| compound | symmetry | system | theory | result |
|---|---|---|---|---|
| MnFe2Ni3 (101) surface | P4/mmm, no. 123 | 9.5 Å film | MEAM (force field) | surface energy σ 2.03 J/m^2 |
| Ti5Nb3CN7 | Cm, no. 8 | - | r2SCAN+SOC | electronic density of states near the Fermi level (within about 0.4 eV) 0.401 states/eV per atom |
| K3InBr4 | I4/mmm, no. 139 | - | DD-PBE0 | theoretical largest spacing between adjacent energy levels near the Fermi level 4.333 eV; theoretical energy gap between occupied and unoccupied states 4.333 eV |
| Pt6AuGa | P4/mmm, no. 123 | Au-site Hg, 1 in 4 | PBEsol | electronic density of states near the Fermi level (within about 0.4 eV) 0.847 states/eV per atom |